compound & symmetry & case & method & result \\
\hline
indium monophosphide & - & N-on-P substitution (N$_{\mathrm{P}}$), charge 0, Td symmetry & PBEsol at r2SCAN's lattice & mean distance from N to 4 In neighbours (for the defect's N, 64-site cell, one k-point) 2.257 Å \\
bixbyite diindium trioxide & Ia-3 & N-on-O substitution (N$_{\mathrm{O}}$), charge -1, C1 symmetry & DFT (r2SCAN) & mean distance from N to 4 In neighbours (for the defect's N) 2.133 Å; net spin moment 0 μB \\